crystal & symmetry & method & remark & alloy formation enthalpy from the P-4m2 parent compounds CuAlS2 and AgAlS2 [meV per atom] \\
\hline
Al3Ag2CuS6 & C2 & LDA & doubtful: it includes the strain energy of another functional's geometry & 9.062 \\